LaMo<sub>3</sub>O<sub>6</sub> (P-1) (temperature: 300) was studied in Boltzmann equation in r2SCAN, where its κ<sub>l</sub>,avg (300 K, phonon BTE, r2SCAN) equals 10.91 W/(m K), its worst-direction phonon thermal conductivity k<sub>ph</sub> at 300 K (Boltzmann transport, r2SCAN) equals 7.08 W/(m K), its max-to-min anisotropy ratio of the phonon thermal conductivity at 300 K from r²SCAN BTE calculations equals 1.82 and its average phonon broadening relative to mode frequency at 300 K from the BTE with the r2SCAN functional equals 0.64 %.

YGeSbTe4 (Pnma) (temperature: 300) was studied in Boltzmann equation in r2SCAN+rVV10, where its κ<sub>l</sub>,avg (300 K, phonon BTE, r2SCAN) equals 0.95 W/(m K), its worst-direction phonon thermal conductivity k<sub>ph</sub> at 300 K (Boltzmann transport, r2SCAN) equals 0.65 W/(m K), its max-to-min anisotropy ratio of the phonon thermal conductivity at 300 K from r²SCAN BTE calculations equals 2.25, its average phonon broadening relative to mode frequency at 300 K from the BTE with the r2SCAN functional equals 2.03 % and its relative coherence contribution to the lattice thermal conductivity at 300 K (BTE, r2SCAN) equals 13.46 %.

Zn<sub>2</sub>AsI (Pna2<sub>1</sub>) (temperature: 300) was studied in Boltzmann equation in r2SCAN+rVV10, where its κ<sub>l</sub>,avg (300 K, phonon BTE, r2SCAN) equals 0.85 W/(m K), its worst-direction phonon thermal conductivity k<sub>ph</sub> at 300 K (Boltzmann transport, r2SCAN) equals 0.82 W/(m K), its max-to-min anisotropy ratio of the phonon thermal conductivity at 300 K from r²SCAN BTE calculations equals 1.05, its mode-averaged phonon linewidth normalized by frequency at 300 K in r2SCAN with van der Waals corrections equals 4.9 % and its proportion of κ<sub>lat</sub> due to interband phonon tunnelling at 300 K (r2SCAN with vdW interactions) equals 31 %.

Within Boltzmann equation in r2SCAN, RbMoF4 (P21/c) (temperature: 300) (remark: without scattering by spins) is found to have a κ<sub>l</sub>,avg (300 K, phonon BTE, r2SCAN) of 0.56 W/(m K), a worst-direction phonon thermal conductivity k<sub>ph</sub> at 300 K (Boltzmann transport, r2SCAN) of 0.39 W/(m K) and a max-to-min anisotropy ratio of the phonon thermal conductivity at 300 K from r²SCAN BTE calculations of 1.77.

Within Boltzmann equation in r2SCAN, bromellite (beryllium monoxide) (temperature: 300, grain: 20) is found to have a κ<sub>l</sub>,avg (300 K, phonon BTE, r2SCAN) of 379.22 W/(m K), a worst-direction phonon thermal conductivity k<sub>ph</sub> at 300 K (Boltzmann transport, r2SCAN) of 376.24 W/(m K), a max-to-min anisotropy ratio of the phonon thermal conductivity at 300 K from r²SCAN BTE calculations of 1.01, an average phonon broadening relative to mode frequency at 300 K from the BTE with the r2SCAN functional of 0.18 %, a relative coherence contribution to the lattice thermal conductivity at 300 K (BTE, r2SCAN) of 0.03 % and an average lattice thermal conductivity at 300 K for a grain size of 20 nm (r2SCAN) of 55.8 W/(m K). As measured, it has a thermal conductivity of 209 W/(m K) (311 K).

ZnBeS2 (P-4m2) (temperature: 300) was studied in Boltzmann equation in r2SCAN, where its κ<sub>l</sub>,avg (300 K, phonon BTE, r2SCAN) equals 27.66 W/(m K), its κ<sub>lat</sub> along the lowest-conductivity axis (T = 300 K, r²SCAN) equals 20.7 W/(m K), its max-to-min anisotropy ratio of the phonon thermal conductivity at 300 K from r²SCAN BTE calculations equals 1.50, its average phonon broadening relative to mode frequency at 300 K from the BTE with the r2SCAN functional equals 0.60 % and its relative coherence contribution to the lattice thermal conductivity at 300 K (BTE, r2SCAN) equals 0.00 %.

ZnGa<sub>2</sub>GeN<sub>4</sub> (I-4) (temperature: 300) was studied in Boltzmann equation in r2SCAN, where its κ<sub>l</sub>,avg (300 K, phonon BTE, r2SCAN) equals 87.19 W/(m K), its κ<sub>lat</sub> along the lowest-conductivity axis (T = 300 K, r²SCAN) equals 86.0 W/(m K), its max-to-min anisotropy ratio of the phonon thermal conductivity at 300 K from r²SCAN BTE calculations equals 1.03, its average phonon broadening relative to mode frequency at 300 K from the BTE with the r2SCAN functional equals 0.32 % and its relative coherence contribution to the lattice thermal conductivity at 300 K (BTE, r2SCAN) equals 0.14 %.

ZrOS (P213) (temperature: 300) was studied in Boltzmann equation in r2SCAN, where its κ<sub>l</sub>,avg (300 K, phonon BTE, r2SCAN) equals 9.24 W/(m K), its κ<sub>lat</sub> along the lowest-conductivity axis (T = 300 K, r²SCAN) equals 9.20 W/(m K), its max-to-min anisotropy ratio of the phonon thermal conductivity at 300 K from r²SCAN BTE calculations equals 1.00, its average phonon broadening relative to mode frequency at 300 K from the BTE with the r2SCAN functional equals 0.80 % and its relative coherence contribution to the lattice thermal conductivity at 300 K (BTE, r2SCAN) equals 2.00 %.

MgSi<sub>2</sub>H<sub>2</sub>Br<sub>2</sub> (R-3m) (temperature: 300) was studied in Boltzmann equation in r2SCAN+rVV10, where its κ<sub>l</sub>,avg (300 K, phonon BTE, r2SCAN) equals 4.43 W/(m K), its mode-averaged phonon linewidth normalized by frequency at 300 K in r2SCAN with van der Waals corrections equals 4.3 % and its relative coherence contribution to the lattice thermal conductivity at 300 K (BTE, r2SCAN) equals 6.00 %.

Within Boltzmann equation in r2SCAN, RaIn<sub>4</sub>Se<sub>7</sub> (Pc) (temperature: 300) is found to have a κ<sub>l</sub>,avg (300 K, phonon BTE, r2SCAN) of 0.27 W/(m K), a worst-direction phonon thermal conductivity k<sub>ph</sub> at 300 K (Boltzmann transport, r2SCAN) of 0.22 W/(m K), a max-to-min anisotropy ratio of the phonon thermal conductivity at 300 K from r²SCAN BTE calculations of 1.44, an average frequency-normalised phonon broadening at 300 K at the r2SCAN level of 5.2 % and a r2SCAN coherence fraction κ<sub>C</sub>/(κ<sub>P</sub> + κ<sub>C</sub>) at 300 K of 49 %.

Within Boltzmann equation in r2SCAN, LaAl<sub>3</sub>O<sub>6</sub> (C2/m) (temperature: 300) is found to have a κ<sub>l</sub>,avg (300 K, phonon BTE, r2SCAN) of 15.49 W/(m K), a κ<sub>lat</sub> along the lowest-conductivity axis (T = 300 K, r²SCAN) of 11.96 W/(m K), a lattice thermal conductivity anisotropy κ<sub>max</sub>/κ<sub>min</sub> at 300 K (r2SCAN) of 1.5, an average frequency-normalised phonon broadening at 300 K at the r2SCAN level of 1.2 % and a relative coherence contribution to the lattice thermal conductivity at 300 K (BTE, r2SCAN) of 3.77 %.

Within Boltzmann equation in r2SCAN, LaSbSiO<sub>6</sub> (P-6c2) (temperature: 300) is found to have a κ<sub>l</sub>,avg (300 K, phonon BTE, r2SCAN) of 12.63 W/(m K), a worst-direction phonon thermal conductivity k<sub>ph</sub> at 300 K (Boltzmann transport, r2SCAN) of 12.19 W/(m K), a max-to-min anisotropy ratio of the phonon thermal conductivity at 300 K from r²SCAN BTE calculations of 1.05, an average phonon broadening relative to mode frequency at 300 K from the BTE with the r2SCAN functional of 0.92 % and a relative coherence contribution to the lattice thermal conductivity at 300 K (BTE, r2SCAN) of 1.80 %.

Within Boltzmann equation in r2SCAN, ordered K<sub>0.5</sub>Na<sub>0.5</sub>Sn<sub>0.5</sub>Si<sub>1.5</sub>As<sub>3</sub> (C2/c) (temperature: 300) is found to have a κ<sub>l</sub>,avg (300 K, phonon BTE, r2SCAN) of 0.66 W/(m K), a worst-direction phonon thermal conductivity k<sub>ph</sub> at 300 K (Boltzmann transport, r2SCAN) of 0.37 W/(m K), a max-to-min anisotropy ratio of the phonon thermal conductivity at 300 K from r²SCAN BTE calculations of 2.21, an average frequency-normalised phonon broadening at 300 K at the r2SCAN level of 3.6 % and a r2SCAN coherence fraction κ<sub>C</sub>/(κ<sub>P</sub> + κ<sub>C</sub>) at 300 K of 36 %.

Within Boltzmann equation in r2SCAN+rVV10, NaMgBi (P4/nmm) (temperature: 300) is found to have a κ<sub>l</sub>,avg (300 K, phonon BTE, r2SCAN) of 2.54 W/(m K), a worst-direction phonon thermal conductivity k<sub>ph</sub> at 300 K (Boltzmann transport, r2SCAN) of 1.82 W/(m K), a max-to-min anisotropy ratio of the phonon thermal conductivity at 300 K from r²SCAN BTE calculations of 1.60, an average phonon broadening relative to mode frequency at 300 K from the BTE with the r2SCAN functional of 3.74 % and a relative coherence contribution to the lattice thermal conductivity at 300 K (BTE, r2SCAN) of 2.47 %.

Within Boltzmann equation in r2SCAN, 2H delafossite copper aluminum dioxide (temperature: 300) is found to have a κ<sub>l</sub>,avg (300 K, phonon BTE, r2SCAN) of 63.66 W/(m K), a worst-direction phonon thermal conductivity k<sub>ph</sub> at 300 K (Boltzmann transport, r2SCAN) of 55.82 W/(m K), a max-to-min anisotropy ratio of the phonon thermal conductivity at 300 K from r²SCAN BTE calculations of 1.42, an average phonon broadening relative to mode frequency at 300 K from the BTE with the r2SCAN functional of 1.27 % and a relative coherence contribution to the lattice thermal conductivity at 300 K (BTE, r2SCAN) of 0.34 %. Measurements on CuAlO2 (delafossite, R-3m) find a thermal conductivity of 3.5 W/(m K) (298 K).

Within Boltzmann equation in r2SCAN, LaBeB<sub>3</sub>O<sub>7</sub> (Pc) (temperature: 300) is found to have a κ<sub>l</sub>,avg (300 K, phonon BTE, r2SCAN) of 9.42 W/(m K), a worst-direction phonon thermal conductivity k<sub>ph</sub> at 300 K (Boltzmann transport, r2SCAN) of 7.60 W/(m K), a max-to-min anisotropy ratio of the phonon thermal conductivity at 300 K from r²SCAN BTE calculations of 1.42, an average phonon broadening relative to mode frequency at 300 K from the BTE with the r2SCAN functional of 0.84 % and a relative coherence contribution to the lattice thermal conductivity at 300 K (BTE, r2SCAN) of 4.24 %.

Within Boltzmann equation in r2SCAN, MgSi<sub>10</sub>C<sub>10</sub> (P3m1) (temperature: 300) is found to have a κ<sub>l</sub>,avg (300 K, phonon BTE, r2SCAN) of 108.28 W/(m K), a κ<sub>lat</sub> along the lowest-conductivity axis (T = 300 K, r²SCAN) of 48.52 W/(m K), a lattice thermal conductivity anisotropy κ<sub>max</sub>/κ<sub>min</sub> at 300 K (r2SCAN) of 2.8, an average frequency-normalised phonon broadening at 300 K at the r2SCAN level of 0.2 % and a relative coherence contribution to the lattice thermal conductivity at 300 K (BTE, r2SCAN) of 0.22 %.

Y2TeS2 (Immm) (temperature: 300) was studied in Boltzmann equation in r2SCAN+rVV10, where its κ<sub>l</sub>,avg (300 K, phonon BTE, r2SCAN) equals 4.79 W/(m K), its worst-direction phonon thermal conductivity k<sub>ph</sub> at 300 K (Boltzmann transport, r2SCAN) equals 3.45 W/(m K), its max-to-min anisotropy ratio of the phonon thermal conductivity at 300 K from r²SCAN BTE calculations equals 1.61, its mode-averaged phonon linewidth normalized by frequency at 300 K in r2SCAN with van der Waals corrections equals 6.5 % and its relative coherence contribution to the lattice thermal conductivity at 300 K (BTE, r2SCAN) equals 2.32 %.

Within Boltzmann equation in r2SCAN+rVV10, ordered Ga<sub>0.2</sub>Al<sub>0.8</sub>As (P3m1) (temperature: 300, grain: 1000) is found to have a κ<sub>l</sub>,avg (300 K, phonon BTE, r2SCAN) of 45.59 W/(m K), a worst-direction phonon thermal conductivity k<sub>ph</sub> at 300 K (Boltzmann transport, r2SCAN) of 29.22 W/(m K), a max-to-min anisotropy ratio of the phonon thermal conductivity at 300 K from r²SCAN BTE calculations of 1.84, an average phonon broadening relative to mode frequency at 300 K from the BTE with the r2SCAN functional of 0.30 %, a relative coherence contribution to the lattice thermal conductivity at 300 K (BTE, r2SCAN) of 0.17 % and a direction-averaged κ<sub>L</sub> (r2SCAN, phonon BTE, 300 K, grain size 1000 nm) of 33.40 W/(m K).

Within Boltzmann equation in r2SCAN, Cu<sub>3</sub>Au<sub>3</sub>Nb<sub>2</sub>Se<sub>8</sub> (R3m) (temperature: 300) is found to have a κ<sub>l</sub>,avg (300 K, phonon BTE, r2SCAN) of 0.58 W/(m K), a worst-direction phonon thermal conductivity k<sub>ph</sub> at 300 K (Boltzmann transport, r2SCAN) of 0.53 W/(m K), a max-to-min anisotropy ratio of the phonon thermal conductivity at 300 K from r²SCAN BTE calculations of 1.28, an average phonon broadening relative to mode frequency at 300 K from the BTE with the r2SCAN functional of 4.34 % and a relative coherence contribution to the lattice thermal conductivity at 300 K (BTE, r2SCAN) of 14.47 %.

Within Boltzmann equation in r2SCAN, Zn<sub>2</sub>Pt<sub>2</sub>SnO<sub>8</sub> (Pnnm) (temperature: 300) is found to have a κ<sub>l</sub>,avg (300 K, phonon BTE, r2SCAN) of 15.73 W/(m K), a κ<sub>lat</sub> along the lowest-conductivity axis (T = 300 K, r²SCAN) of 7.64 W/(m K), a lattice thermal conductivity anisotropy κ<sub>max</sub>/κ<sub>min</sub> at 300 K (r2SCAN) of 3.8, an average frequency-normalised phonon broadening at 300 K at the r2SCAN level of 1.1 % and a relative coherence contribution to the lattice thermal conductivity at 300 K (BTE, r2SCAN) of 2.18 %.

Within Boltzmann equation in r2SCAN, ordered MgHg<sub>0.25</sub>Cd<sub>0.75</sub>ZnAs<sub>2</sub> (I4<sub>1</sub>) (temperature: 300) is found to have a κ<sub>l</sub>,avg (300 K, phonon BTE, r2SCAN) of 0.48 W/(m K), a worst-direction phonon thermal conductivity k<sub>ph</sub> at 300 K (Boltzmann transport, r2SCAN) of 0.42 W/(m K), a max-to-min anisotropy ratio of the phonon thermal conductivity at 300 K from r²SCAN BTE calculations of 1.20, an average frequency-normalised phonon broadening at 300 K at the r2SCAN level of 5.4 % and a r2SCAN coherence fraction κ<sub>C</sub>/(κ<sub>P</sub> + κ<sub>C</sub>) at 300 K of 62 %.

Within Boltzmann equation in r2SCAN, Mg3ZnO4 (Pm-3m) (temperature: 300, grain: 20) is found to have a κ<sub>l</sub>,avg (300 K, phonon BTE, r2SCAN) of 23.26 W/(m K), a worst-direction phonon thermal conductivity k<sub>ph</sub> at 300 K (Boltzmann transport, r2SCAN) of 23.26 W/(m K), a max-to-min anisotropy ratio of the phonon thermal conductivity at 300 K from r²SCAN BTE calculations of 1.00, an average phonon broadening relative to mode frequency at 300 K from the BTE with the r2SCAN functional of 1.52 %, a relative coherence contribution to the lattice thermal conductivity at 300 K (BTE, r2SCAN) of 2.69 % and an average lattice thermal conductivity at 300 K for a grain size of 20 nm (r2SCAN) of 7.2 W/(m K).

Be<sub>2</sub>As<sub>2</sub>O<sub>7</sub> (Pmn2<sub>1</sub>) (temperature: 300) was studied in Boltzmann equation in r2SCAN, where its κ<sub>l</sub>,avg (300 K, phonon BTE, r2SCAN) equals 9.78 W/(m K), its κ<sub>lat</sub> along the lowest-conductivity axis (T = 300 K, r²SCAN) equals 7.60 W/(m K), its max-to-min anisotropy ratio of the phonon thermal conductivity at 300 K from r²SCAN BTE calculations equals 1.69, its average phonon broadening relative to mode frequency at 300 K from the BTE with the r2SCAN functional equals 1.03 % and its relative coherence contribution to the lattice thermal conductivity at 300 K (BTE, r2SCAN) equals 2.75 %.

spinel zinc rhodate (temperature: 300) was studied in Boltzmann equation in r2SCAN, where its κ<sub>l</sub>,avg (300 K, phonon BTE, r2SCAN) equals 52.51 W/(m K), its worst-direction phonon thermal conductivity k<sub>ph</sub> at 300 K (Boltzmann transport, r2SCAN) equals 52.51 W/(m K), its max-to-min anisotropy ratio of the phonon thermal conductivity at 300 K from r²SCAN BTE calculations equals 1.00, its average phonon broadening relative to mode frequency at 300 K from the BTE with the r2SCAN functional equals 0.30 % and its relative coherence contribution to the lattice thermal conductivity at 300 K (BTE, r2SCAN) equals 1.00 %.

Ba6Cu3Sn3SbSe16 (R3c) (temperature: 300) was studied in Boltzmann equation in r2SCAN, where its κ<sub>l</sub>,avg (300 K, phonon BTE, r2SCAN) equals 0.63 W/(m K), its worst-direction phonon thermal conductivity k<sub>ph</sub> at 300 K (Boltzmann transport, r2SCAN) equals 0.60 W/(m K), its max-to-min anisotropy ratio of the phonon thermal conductivity at 300 K from r²SCAN BTE calculations equals 1.19, its average frequency-normalised phonon broadening at 300 K at the r2SCAN level equals 4.1 % and its r2SCAN coherence fraction κ<sub>C</sub>/(κ<sub>P</sub> + κ<sub>C</sub>) at 300 K equals 31 %.

Within Boltzmann equation in r2SCAN, Mg<sub>2</sub>BeN<sub>2</sub> (R-3m) (temperature: 300, grain: 20) is found to have a κ<sub>l</sub>,avg (300 K, phonon BTE, r2SCAN) of 38.90 W/(m K), a worst-direction phonon thermal conductivity k<sub>ph</sub> at 300 K (Boltzmann transport, r2SCAN) of 34.14 W/(m K), a max-to-min anisotropy ratio of the phonon thermal conductivity at 300 K from r²SCAN BTE calculations of 1.21, an average phonon broadening relative to mode frequency at 300 K from the BTE with the r2SCAN functional of 0.61 %, a relative coherence contribution to the lattice thermal conductivity at 300 K (BTE, r2SCAN) of 0.42 % and an average lattice thermal conductivity at 300 K for a grain size of 20 nm (r2SCAN) of 11.5 W/(m K).

scandium zirconate (Sc<sub>4</sub>Zr<sub>3</sub>O<sub>12</sub>) (R3) (temperature: 300) was studied in Boltzmann equation in r2SCAN, where its κ<sub>l</sub>,avg (300 K, phonon BTE, r2SCAN) equals 3.64 W/(m K), its κ<sub>lat</sub> along the lowest-conductivity axis (T = 300 K, r²SCAN) equals 3.30 W/(m K), its max-to-min anisotropy ratio of the phonon thermal conductivity at 300 K from r²SCAN BTE calculations equals 1.28, its average phonon broadening relative to mode frequency at 300 K from the BTE with the r2SCAN functional equals 3.27 % and its relative coherence contribution to the lattice thermal conductivity at 300 K (BTE, r2SCAN) equals 22.08 %.

Within Boltzmann equation in r2SCAN, zincblende beryllium polonide (F-43m) (temperature: 300) is found to have a κ<sub>l</sub>,avg (300 K, phonon BTE, r2SCAN) of 49.21 W/(m K), a worst-direction phonon thermal conductivity k<sub>ph</sub> at 300 K (Boltzmann transport, r2SCAN) of 49.21 W/(m K), a max-to-min anisotropy ratio of the phonon thermal conductivity at 300 K from r²SCAN BTE calculations of 1.00, an average phonon broadening relative to mode frequency at 300 K from the BTE with the r2SCAN functional of 0.61 % and a relative coherence contribution to the lattice thermal conductivity at 300 K (BTE, r2SCAN) of 0.26 %.

MgAs<sub>2</sub>O<sub>6</sub> (P-31m) (temperature: 300) was studied in Boltzmann equation in r2SCAN, where its κ<sub>l</sub>,avg (300 K, phonon BTE, r2SCAN) equals 19.66 W/(m K), its worst-direction phonon thermal conductivity k<sub>ph</sub> at 300 K (Boltzmann transport, r2SCAN) equals 9.36 W/(m K), its max-to-min anisotropy ratio of the phonon thermal conductivity at 300 K from r²SCAN BTE calculations equals 2.65, its average phonon broadening relative to mode frequency at 300 K from the BTE with the r2SCAN functional equals 0.89 % and its relative coherence contribution to the lattice thermal conductivity at 300 K (BTE, r2SCAN) equals 1.45 %.

CaHgSi (F-43m) (temperature: 300) was studied in Boltzmann equation in r2SCAN+rVV10 (remark: without scattering by electrons), where its κ<sub>l</sub>,avg (300 K, phonon BTE, r2SCAN) equals 2.10 W/(m K), its worst-direction phonon thermal conductivity k<sub>ph</sub> at 300 K (Boltzmann transport, r2SCAN) equals 2.10 W/(m K) and its max-to-min anisotropy ratio of the phonon thermal conductivity at 300 K from r²SCAN BTE calculations equals 1.00.

Within Boltzmann equation in r2SCAN, CsHgGaTe<sub>3</sub> (C2/c) (temperature: 300) is found to have a κ<sub>l</sub>,avg (300 K, phonon BTE, r2SCAN) of 0.28 W/(m K), a worst-direction phonon thermal conductivity k<sub>ph</sub> at 300 K (Boltzmann transport, r2SCAN) of 0.16 W/(m K), a max-to-min anisotropy ratio of the phonon thermal conductivity at 300 K from r²SCAN BTE calculations of 2.24, an average frequency-normalised phonon broadening at 300 K at the r2SCAN level of 7.1 % and a r2SCAN coherence fraction κ<sub>C</sub>/(κ<sub>P</sub> + κ<sub>C</sub>) at 300 K of 44 %.